Computed values

When a substitutional iron impurity at the germanium site (Fe_{Ge}) in Cu2CdGeSe2Te2 (C2, #5) (1/4 substitution) is calculated with DFT-PBEsol, the substitution energy is 0.79 eV.
When a substitutional gold impurity at the silver site (Au_{Ag}) in YAg2Al (Fm-3m, #225) (1/32 substitution) is calculated with PET-OMat-S (machine-learned potential), the substitution energy is -0.85 eV.
We ran DFT-r2SCAN on a substitutional bromine impurity at the phosphorus site (Br_{P}) in Y6SbP2Se3 (P-1, #2) (1/6 substitution) and found that its substitution energy is 1.55 eV.
We ran HSE06+D3(BJ) on F substituting for S (site 4 of 4) in 6R-TaS2 (R3m) (1 in 16) and found that its substitution energy is -1.22 eV.
We ran BEEF-vdW on Pb substituting for Tl in CaTl2O4 (Cmcm) (1 in 12) (remark: doubtful: it includes the strain energy of another functional's geometry) and found that its substitution energy is -0.81 eV.
We ran DFT-HSE06 on W substituting for Ta in a sheet of PtTa2Se6 (1 in 6) and found that its substitution energy is 2.01 eV.
When O substituting for N (site 2 of 2) in Sc5MoN6 (C2/m) (1 in 18) is calculated with r²SCAN+D3(BJ)-ATM (remark: doubtful: it includes the strain energy of another functional's geometry), the substitution energy is -2.56 eV.
When Bi substituting for W in hP12-WB2 (P63/mmc) (1 in 16) is calculated with PET-OMAD-S (machine-learned potential), the substitution energy is 7.10 eV.
When a substitutional phosphorus impurity at the sulfur site (P_{S}) in PdAsS (P213, #198) (1/8 substitution) is calculated with mBEEF (remark: doubtful: it includes the strain energy of another functional's geometry), the substitution energy is 0.18 eV.
We ran MS-B86bl on a substitutional gold impurity at the silver site (Au_{Ag}) in RhAgF6 (R-3, #148) (1/4 substitution) (remark: doubtful: it includes the strain energy of another functional's geometry) and found that its substitution energy is 1.94 eV.
When As substituting for Si in Ag3SiTe4 (I-42m) (1 in 5) is calculated with PET-OMAD-S (machine-learned potential), the substitution energy is 0.56 eV.
When a substitutional silicon impurity at the aluminum site (Si_{Al}) in PtPdAl (Pnma, #62) (1/8 substitution) is calculated with DFT-HSE06, the substitution energy is 0.73 eV.
When a substitutional iron impurity at the gallium site (Fe_{Ga}) (site 2 of 3) in InGa5PAs5 (P2, #3) (1/10 substitution) is calculated with DFT-PBEsol (remark: doubtful), the substitution energy is 1.74 eV.
We ran DFT-r2SCAN on Sn substituting for Al in BaZn3Al4 (P4/mmm) (1 in 16) (remark: doubtful) and found that its substitution energy is 0.00 eV.
When a substitutional zinc impurity at the indium site (Zn_{In}) in Rh2PtIn (I4/mmm, #139) (1/8 substitution) is calculated with PET-MAD-S 1.6 (machine-learned potential), the substitution energy is 0.20 eV.
When P substituting for O (site 1 of 4) in La3ScO6 (Cmc21) (1 in 24) is calculated with MACE-MPA-0 (machine-learned potential), the substitution energy is 6.37 eV.
We ran MACE-MPA-0 (machine-learned potential) on Co substituting for Ag in AgAlS2 (P3m1) (1 in 9) and found that its substitution energy is 1.07 eV.
When a substitutional platinum impurity at the silver site (Pt_{Ag}) (next to 3 Ga and 6 Sc) in ScAgGa (P31m, #157) (1/9 substitution) is calculated with r²SCAN+SOC (remark: doubtful: it includes the strain energy of another functional's geometry), the substitution energy is -2.51 eV.
We ran DFT-HSE06 on a substitutional gold impurity at the niobium site (Au_{Nb}) (site 2 of 2) in NbIr (Pmma, #51) (1/12 substitution) and found that its substitution energy is 1.30 eV.
When Sn substituting for Ni in NiAl3 (Pnma) (1 in 8) is calculated with PET-OMat-S (machine-learned potential), the substitution energy is 3.69 eV.
We ran PET-OMat-S (machine-learned potential) on a substitutional barium impurity at the strontium site (Ba_{Sr}) (site 2 of 2) in Sr3Cu4As4 (P-3m1, #164) (1/9 substitution) and found that its substitution energy is 0.24 eV.
When Cl substituting for Se in Y4AsSe3 (Pm-3m) (1 in 12) is calculated with PET-MAD-S 1.6 (machine-learned potential), the substitution energy is 1.15 eV.
We ran DFT-HSE06 on Mn substituting for Si (10-fold site) in Ta5Si3 (Fmmm) (1 in 12) (remark: doubtful: it includes the strain energy of another functional's geometry) and found that its substitution energy is 2.27 eV.
When a substitutional palladium impurity at the platinum site (Pd_{Pt}) (next to 6 Te) in Pt2Te3 (R-3m, #166) (1/16 substitution) is calculated with PET-OMat-S (machine-learned potential), the substitution energy is 0.31 eV.